{"compound": "Bi2GaTlO6", "space_group": "P-6m2", "method": "SevenNet-0+D3(BJ) (machine-learned potential)", "bulk modulus B_0 [GPa]": 130}
{"compound": "B2NP", "space_group": "P-6m2", "method": "GFN1-xTB (tight binding)", "remark": "doubtful: it relaxed to a cell whose proportions differ from the given one's by over 8%", "bulk modulus B_0 [GPa]": 108}
{"compound": "La2ScAlO6", "space_group": "R-3", "method": "SevenNet-l3i5+D3(BJ) (machine-learned potential)", "bulk modulus B_0 [GPa]": 172}
{"compound": "Ba2ScNbO6", "space_group": "P4/mmm", "method": "PET-OMat-S (machine-learned potential)", "bulk modulus B_0 [GPa]": 138}
{"compound": "wurtzite AlSb", "space_group": "P6_3mc", "experiment": "AlSb (F-43m): bulk modulus = 59 GPa (polycrystal, 298 K)", "method": "PET-MAD-S 1.6+D3(BJ) (machine-learned potential)", "bulk modulus B_0 [GPa]": 53}
{"compound": "Mo", "space_group": "Im-3m", "experiment": "bulk modulus = 273 GPa (bcc, 298 K)", "method": "MS2", "bulk modulus B_0 [GPa]": 278}
{"compound": "Ga3P2As", "space_group": "Imm2", "system": "with the lattice vectors of In3P2As", "method": "PET-OMat-S+D3(BJ) (machine-learned potential)", "bulk modulus B_0 [GPa]": 20}
{"compound": "AuAlSe2", "space_group": "P63/mmc", "method": "SevenNet-0 (machine-learned potential)", "bulk modulus B_0 [GPa]": 58}
{"compound": "TlAl2P3", "space_group": "I-4m2", "method": "PBE", "bulk modulus B_0 [GPa]": 70}
{"compound": "InGaPSb", "space_group": "R3m", "system": "at 3 GPa", "method": "MACE-MPA-0 (machine-learned potential)", "bulk modulus B_0 [GPa]": 70}
{"compound": "In4AlN4As", "space_group": "Imm2", "method": "PET-OMat-S (machine-learned potential)", "bulk modulus B_0 [GPa]": 105}
{"compound": "In2PAs", "space_group": "Ima2", "method": "PET-OMAD-S (machine-learned potential)", "bulk modulus B_0 [GPa]": 59}
{"compound": "Sc2InN3", "space_group": "I4/mmm", "method": "PBEsol", "bulk modulus B_0 [GPa]": 199}
{"compound": "MgCdHg3S5", "space_group": "Imm2", "method": "PET-OMat-S (machine-learned potential)", "bulk modulus B_0 [GPa]": 51}
{"compound": "Ca2LaIrO6", "space_group": "R-3", "method": "MACE-MPA-0 (machine-learned potential)", "bulk modulus B_0 [GPa]": 119}
{"compound": "PtCo2Ge6", "space_group": "Immm", "method": "PET-OMat-S (machine-learned potential)", "bulk modulus B_0 [GPa]": 118}
{"compound": "Sn3Si5", "space_group": "P-43m", "method": "LDA", "bulk modulus B_0 [GPa]": 71}
{"compound": "InAlSe3", "space_group": "R32", "method": "LDA", "bulk modulus B_0 [GPa]": 75}
{"compound": "ZnCdGaIn3O8", "space_group": "R3m", "method": "MACE-MPA-0 (machine-learned potential)", "bulk modulus B_0 [GPa]": 132}
{"compound": "LaBiFe2O6", "space_group": "R3", "method": "MACE-MPA-0 (machine-learned potential)", "bulk modulus B_0 [GPa]": 117}
{"compound": "Cd2SeTe", "space_group": "P3m1", "method": "PBE", "bulk modulus B_0 [GPa]": 39}
{"compound": "hcp Fe", "space_group": "P63/mmc", "experiment": "Fe (Im-3m): bulk modulus = 170 GPa (293 K)", "method": "PET-MAD-S 1.6 (machine-learned potential)", "bulk modulus B_0 [GPa]": 268}
{"compound": "Ga2AlN2Sb", "space_group": "P3m1", "method": "PET-MAD-S 1.6 (machine-learned potential)", "remark": "doubtful: the cell is unstable against strain in DFT", "bulk modulus B_0 [GPa]": 80}
{"compound": "TaW3Si8", "space_group": "Pmmm", "method": "SevenNet-l3i5 (machine-learned potential)", "bulk modulus B_0 [GPa]": 213}